Simulation summary

Zn3AgAu4Sr2 [P-4m2, tetragonal] / TM / D(E) averaged from about 0.4 eV below to about 0.4 eV above EF: 0.388 states/eV per atom
Mo3IrPtAl3 [R3], neutral Ir-on-Pt antisite, 32-atom cell / SCAN+rVV10 / D(E) averaged from about 0.4 eV below to about 0.4 eV above EF: 0.761 states/eV per atom
ZrTeS4 [C2/m, monoclinic], two-dimensional (2D) nanosheet, 2 layers / LDA (remark: doubtful) / effective mass of electrons: 0.19 m0
GaCuPdCa [R3m, rhombohedral] / PET-OMAD-S (machine-learned potential) / average volume per atom: 19.2 Å^3/atom